Simulation summary

| Compound | System | Functional | Remark | Result |
|---|---|---|---|---|
| TiSi₂(010) (Cmcm)/CaAgP(10-10) stack | - | r2SCAN+rVV10 | this method failed a lab check: work of separation | interfacial work of separation 2.32 J/m^2 |
| WSi₂/Si(111), with Ag segregation | - | DFT (r2SCAN) | - | areal energy density of the interface 1.77 J/m^2 |
| amorphous HfO₂ covered by crystalline AlW, with 7 interfacial O atoms per nm² | - | DFT (r2SCAN) | a learned potential made the glass; this method failed its lab check | Φm,eff 3.876 eV |
| ZrMo₂/ZnO(000-1) | - | DFT (r2SCAN) | - | areal energy density of the interface -4.39 J/m^2 |
| F-43m NiMnSb(110) on I-42d AgGaSe2(101) | - | r2SCAN+rVV10 | this method failed a lab check: work of separation | interfacial work of separation 1.13 J/m^2 |
| amorphous Al₂O₃ covered by W₃Pt | - | DFT (r2SCAN) | a learned potential made the glass; this method failed a lab check: effective work function on HfO₂ | Φm,eff 4.565 eV |
| Tb(10-10)/HfO₂(010) (Pbca) stack | - | r2SCAN+rVV10 | - | shortest interfacial contact distance 2.18 Å; interface dipole Δ -0.04 eV |
| AlAs(110) covered by LaSe(100) | - | r2SCAN+rVV10 with HSE06 band edges | this method failed a lab check: a barrier's change between two metals on one substrate | n-SBH 0.76 eV; p-SBH 1.22 eV |
| LaOBr(001)/Ag(100) stack | - | r2SCAN+rVV10 | carriers leaked into the film; this method missed its lab check | film electronic permittivity (out-of-plane) 4.27 |
| GaN with an amorphous Sn₀.₈Hf₀.₂O₂ overlayer | - | r2SCAN with hybrid band edges | a learned potential made the glass; this method failed a lab check: barrier for electrons | Ec(Sn₀.₈Hf₀.₂O₂) - Ec(GaN) -0.721 eV |
| film of InGaP₂(112) [zincblende (110)] on InGaAs₂(112) [zincblende (110)], fit 2 | - | hybrid DFT (HSE06) | not checked against measurements | Ev(InGaP₂) - Ev(InGaAs₂) -0.50 eV; Ec(InGaP₂) - Ec(InGaAs₂) 0.71 eV |
| amorphous Al₂O₃ covered by crystalline MoWC₂, with 2 interfacial O atoms per nm² | - | r2SCAN with HSE06 band edges | a learned potential made the glass; doubtful | p-SBH 3.297 eV |
| As substituting for Ge at the NiGe(101)/Ge(111) interface | 1.79×10¹⁴ atoms/cm² | DFT (r2SCAN) | a lone dopant may differ; an idealized interface; this method failed its lab check | ΔE_seg (bulk Ge → interface) -1.31 eV; dopant energy at the interface relative to that in bulk NiGe -0.58 eV; transfer energy from bulk Ge to bulk NiGe -0.73 eV; n-SBH shift relative to the undoped interface 0.02 eV |
| LuPO₄(100) covered by NbAs(101) | - | r2SCAN+rVV10 with HSE06 band edges | this method failed a lab check: a barrier's change between two metals on one substrate | n-SBH 3.51 eV; p-SBH 4.78 eV |
| Pm-3n V3Ge(100) on P63/m LaBr3(11-20) | - | r2SCAN+rVV10 with HSE06 band edges | this method failed a lab check: a barrier's change between two metals on one substrate | n-SBH 1.19 eV; p-SBH 3.21 eV |
| GaN with an amorphous Hf₀.₆Sc₀.₄O₁.₈ overlayer | - | dielectric-dependent PBE0 | a learned potential made the glass | calculated band gap of the dielectric 6.075 eV |
| Zr₃Si₂/Si(111) | - | r2SCAN with HSE06 band edges | this method failed its lab check | n-SBH 0.45 eV; p-SBH 0.67 eV |
| Fm-3m Cu(111) on P63/m Sr3GaN3(0001) | - | r2SCAN+rVV10 with HSE06 band edges | this method failed a lab check: a barrier's change between two metals on one substrate | n-SBH -0.25 eV; p-SBH 1.67 eV |
| InN(10-10)/CaPdF₆(01-12) stack | - | r2SCAN+rVV10 | - | interfacial work of separation 1.11 J/m^2; shortest interfacial contact distance 2.14 Å; interface dipole Δ -1.11 eV |
| film of Bi₂O₂Se(103) on ThO₂(110) | - | r2SCAN+rVV10 with HSE06 band edges | - | Ev(Bi₂O₂Se) - Ev(ThO₂) 1.57 eV |
| C-ended tungsten carbide-structured WC(0001) covered by Sn(100) | - | r2SCAN+rVV10 | - | interfacial work of separation 2.98 J/m^2; adhesion energy Wad (capped at twice the metal's surface energy) 1.19 J/m^2; Young's contact angle 0 degrees; equilibrium interface separation deq 1.81 Å |
| film of PrN(100) on Lu₂O₃(100) | - | r2SCAN+rVV10 with HSE06 band edges | 4f levels left out | Ev(PrN) - Ev(Lu₂O₃) 2.59 eV; Ec(PrN) - Ec(Lu₂O₃) -2.71 eV |
| InP(110)/InSb(110) stack | - | r2SCAN+rVV10 | - | interfacial work of separation 0.64 J/m^2; shortest interfacial contact distance 2.55 Å; interface dipole Δ 0.31 eV |
| Si(001)/SiO₂ interface with interstitial Ni, abrupt model | 0.42×10¹⁴ atoms/cm² | DFT (r2SCAN) | an idealized interface; this method failed its lab check | ΔE_seg (bulk Si → interface) -0.08 eV; electron potential energy step due to the dopant, SiO₂ side minus Si side -0.01 eV |